{"formula": "Zn₃Sb₂P₄", "sg": "P1̄", "xc": "r2SCAN+rVV10", "volumetric mass density [g/cm^3]": 4.54, "signed distance to the hull of all other phases (positive above) [meV per atom]": 64, "cohesive energy [eV per atom]": 2.92}
{"formula": "Nb3Mn3ZnSi2", "sg": "Pnma", "case": "(110) surface", "xc": "r²SCAN", "E_surf [J m⁻²]": 2.3}
{"formula": "Sc₂SbSe", "sg": "Pmmn", "xc": "the RPA on the bulk modulus (on r2SCAN's orbitals)", "RPA bulk modulus [GPa]": 76}
{"formula": "Ag₂RhSiSe₅", "sg": "P2₁/m", "xc": "r2SCAN+rVV10", "formation enthalpy [eV per atom]": -0.3}
{"formula": "ZnAlPO", "sg": "P2", "xc": "r2SCAN+rVV10", "volumetric mass density [g/cm^3]": 3.87, "signed distance to the hull of all other phases (positive above) [meV per atom]": 162, "cohesive energy [eV per atom]": 4.43}
{"formula": "Au3Ga4Al2", "sg": "Immm", "case": "(101) surface", "xc": "r²SCAN", "E_surf [J m⁻²]": 0.9}
{"formula": "ZnSc2CrO6", "sg": "C2/c", "xc": "r2SCAN+U", "volumetric mass density [g/cm^3]": 4.37, "signed distance to the hull of all other phases (positive above) [meV per atom]": 137}
{"formula": "Sc₂Rh₃Ga₉", "sg": "C2/c", "xc": "r²SCAN", "volumetric mass density [g/cm^3]": 7.72, "signed distance to the hull of all other phases (positive above) [meV per atom]": -37, "cohesive energy [eV per atom]": 4.26, "electronic DOS g(EF) [per eV per atom]": 0.31}
{"formula": "Y₂BeO₄", "sg": "P2₁/c", "xc": "HSE", "calculated VBM–CBM gap [eV]": 6.1}
{"formula": "TbSn3Bi5", "sg": "P4/nmm", "xc": "r2SCAN+rVV10", "volumetric mass density [g/cm^3]": 9.23, "signed distance to the hull of all other phases (positive above) [meV per atom]": 118, "electronic DOS g(EF) [per eV per atom]": 0.45}
{"formula": "HfGeAs₂", "sg": "P4/nmm", "xc": "r2SCAN+rVV10", "calculated VBM–CBM gap [eV]": 0.0}
{"formula": "FeNi2Ge3", "sg": "Pnma", "case": "(101) surface", "xc": "r²SCAN", "electron work function [eV]": 4.8}
{"formula": "PbHfF₆", "sg": "Cmme", "xc": "HSE", "calculated VBM–CBM gap [eV]": 6.6}
{"formula": "AsSe₂", "sg": "P2₁", "xc": "r2SCAN+rVV10", "volumetric mass density [g/cm^3]": 5.03, "signed distance to the hull of all other phases (positive above) [meV per atom]": 21, "cohesive energy [eV per atom]": 2.91}
{"formula": "Y₂Zr₄O₁₁", "sg": "Cm", "xc": "r²SCAN", "shear modulus [GPa]": 97, "Young's modulus (Y) [GPa]": 251, "lab value": "(ZrO2)0.8(Y2O3)0.2 (alloy, cubic, Fm-3m): Young's modulus = 187 GPa (single crystal, 293 K, static modulus, before annealing)"}
{"formula": "GeP₂", "sg": "Pnma", "xc": "r²SCAN", "shear modulus [GPa]": 17, "Young's modulus (Y) [GPa]": 41}